A (001)-oriented film of Y5InTe4 (slab thickness of about 9 Å, indexed in the ordered cell, In atoms nearest the surface replaced with Ga) was studied in HSE06 hybrid DFT, where its calculated band gap E_g equals 0.00 eV. Within r2SCAN meta-GGA, a (100) slab of K2SnBr4 (C2/m) (film 12.4 angstroms in thickness) is found to have a calculated band gap E_g of 3.17 eV. CaSnZn2O4 (Pmm2) was studied in HSE06 hybrid DFT, where its calculated band gap E_g equals 2.19 eV. A (110) slab of Sr2ZnPAs (Cmc2_1) (film 8.2 angstroms in thickness) was studied in HSE06 hybrid DFT, where its calculated band gap E_g equals 1.61 eV.